First-principles data

* fragmentation of surface-bound Mo((CH3)3CN)2 into the adsorbates Mo((CH3)3CN) and (CH3)3CN on the molybdenum (110) face: harmonic transition-state theory on rev-vdW-DF2 (remark: this method missed its lab check on barriers; a ligand is bound by another atom than usual; the saddle is mainly another motion than the bond's breaking) 200 °C forward rate constant, log10(k/s⁻¹) 8.0, 300 °C forward rate constant, log10(k/s⁻¹) 8.9, 400 °C forward rate constant, log10(k/s⁻¹) 9.6
* bond scission of adsorbed CH3CHOH that gives CH3CHO* and H* on ruthenium (0001): harmonic transition-state theory on rev-vdW-DF2 (remark: this method missed its lab check on barriers) 200 °C forward rate constant, log10(k/s⁻¹) 7.9, 300 °C forward rate constant, log10(k/s⁻¹) 8.9, 400 °C forward rate constant, log10(k/s⁻¹) 9.5, log10 of the site-normalized backward rate constant in s⁻¹ at unit coverages, 300 °C 3.2